Calculated properties

With SG4, we obtain for Ir8 Mo1(100) [I4/mmm] (16.3 Å thick) a DOS within ~0.2 eV of E_F of 0.960 states/eV per atom.
With r²SCAN, we obtain for N3 Sc2 Zr2 [C2/m] a DOS within ~0.2 eV of E_F of 0.360 states/eV per atom.
With r²SCAN-L, we obtain for Rh1 Ru4 Sc5 [P4/mmm] a DOS within ~0.2 eV of E_F of 0.725 states/eV per atom.
Calculations on Al2 Hf1 Sc4(0001) [R-3m] (14.5 Å thick) with optB88-vdW yield a DOS within ~0.2 eV of E_F of 1.301 states/eV per atom.